1. hydrogenated amorphous silicon carbonitride (SiCN:H) with 39% H (modelled as Si36N22C28H54), reaction Si-N + HF → Si-F + H-N of one molecule with one Si-N bond, at one 1.77 Å bond picked as typical, with the attacked Si bonded to 1 N and 3 C, and the leaving N to 3 Si at angles of 113° and 119° to the bond: r2SCAN on r2SCAN+rVV10 geometries (remark: not checked against measurements; the glass is a bond-switching model) pre-reactive complex energy relative to the separated reactants (free molecule and empty glass) -0.47 eV
2. amorphous SiO2 network, reaction Si-O + HF → Si-F + H-O of one molecule with one Si-O bond, a single 1.65 Å bond, picked for its low product energy, between the attacked Si (bound to 4 O) and the leaving O (bound to 2 Si, bond angle 157°): r2SCAN on r2SCAN+rVV10 geometries (remark: not checked against measurements; a learned potential made the glass) pre-reactive complex energy relative to the separated reactants (free molecule and empty glass) -0.12 eV